First-principles data

one Ni atom on suspended single-layer 1T-PtSe2 with a closest-spaced pair of V_Se, one per face was studied in rev-vdW-DF2 on r²SCAN+rVV10 geometries (remark: not checked against measurements), where its Eb for penetration through the sheet, from the landing site equals 1.04 eV.